crystal; space group; case; theory; surface formation energy [J m-2]
Zn2La3Sr; P4/mmm, No. 123; (101) slab, 10.9 Å thick film; PET-OMat-S (machine-learned potential); 0.61